Simulation summary

formula; space group; functional; remark; E_f [eV per atom]
Se2Cl; C2/m; PBEsol+D3; doubtful: it includes the strain energy of another functional's geometry; -0.18
RaPbWO6; P312; DFT-LDA; doubtful: it includes the strain energy of another functional's geometry; -2.25
orthorhombic Hf2Zr2CN; Cmmm; HSE; -; -1.03
InSiTe3; P-31m; BEEF-vdW; -; -0.21
monoclinic SnTeS4; P2/m; r2SCAN+rVV10; -; -0.28
monoclinic SrCd5Se6; C2/m; MS-B86bl; -; -0.69
monoclinic Mg3HfZr5; Cm; GGA-PBEsol; -; 0.04
rhombohedral SnGeBi2Te5; R3m; DFT-LDA; -; -0.16
tetragonal NbCo2B2; I4/mmm; PET-OMat-S (machine-learned potential); -; -0.53
K2AlH5; P4/mmm; MS2; -; -0.35
orthorhombic Ag2HgSiSe4; Pmn2_1; r2SCAN+D3(BJ); doubtful: it includes the strain energy of another functional's geometry; -0.30
orthorhombic ordered In0.5Al0.5S; Ima2; GGA-PBEsol; -; -0.79
monoclinic SnGeSi4; Cm; r²SCAN; -; 0.06
orthorhombic GeHf3C3Sn; Amm2; DFT-LDA; doubtful: it includes the strain energy of another functional's geometry; 0.32
tetragonal Ni2PtMn; P4/mmm; RPA@PBEsol; doubtful: it includes the strain energy of another functional's geometry; -0.31
orthorhombic Ag3CuPd2Sn2; Amm2; MS-PBEl; doubtful: it includes the strain energy of another functional's geometry; -0.19
orthorhombic Ga2Al2PAs3; Fmm2; r²SCAN; -; -0.56
BaMnCoP2; I-4m2; HSE; -; -0.42
Co2NiSn2; R3m; HSE; -; 0.42
orthorhombic Al3RhGa2; Immm; GGA-PBEsol; -; -0.30
tetragonal Cu2CdO4; I4_1/amd; r²SCAN; -; -0.79
tetragonal BaSnN2; P4/nmm; r²SCAN; -; -0.36
KTaF6; R-3; PET-MAD-S 1.6+D3(BJ) (machine-learned potential); -; -3.50
tetragonal KCuGaBO4; I-4; MACE-MPA-0 (machine-learned potential); -; -1.68
monoclinic Sc4SnO8; C2/m; r²SCAN; -; -3.31
tetragonal CaAuRuSi2; I-4m2; MACE-MPA-0 (machine-learned potential); -; -0.55
orthorhombic LiCa2Mg3Au6; Cmmm; r²SCAN; -; -0.65
orthorhombic Sc3Se2S; Cmcm; GGA-PBEsol; -; -1.77
monoclinic InGa2BN4; Pm; GGA-PBEsol; -; -0.28
tetragonal LaAg2Sn2; I4/mmm; GGA-PBEsol; -; -0.48
tetragonal MgAg2SiS4; I-42m; HSE; -; -0.74
hexagonal VPtNi; P-6m2; HSE; -; -0.38